Formula; Symmetry; Method; Remark; Enthalpy of mixing ΔH_mix from the P4/nmm end members LaOH and YOH [meV atom⁻¹]
Y₃La₅O₈H₈; P4̄m2; DFT (LDA); doubtful: it includes the strain energy of another functional's geometry; 18.09